1. Na2Ca3PaS6 (C2/m, no. 12): DFT-r2SCAN calculated electronic band gap 0.84 eV
2. ScZrIrAg (F-43m, no. 216): DFT-r2SCAN atomic volume 18.4 Å³/atom
3. BaMnCl5 (Cc, no. 9): r2SCAN+U+rVV10 average Bader volume of Ba 26.9 Å3, average Bader volume of Mn 9.9 Å3, average Bader volume of Cl 27.4 Å3
4. RbCeCoF6 (Imma): r2SCAN+U Vzz at the Rb nucleus -3.91 ×10²¹ V/m², η of the EFG at Rb 0.61, size of the Rb NMR quadrupolar coupling CQ 12.6 MHz, highest Rb NQR frequency 6.68 MHz, Vzz at the Co nucleus -8.58 ×10²¹ V/m², η of the EFG at Co 0.85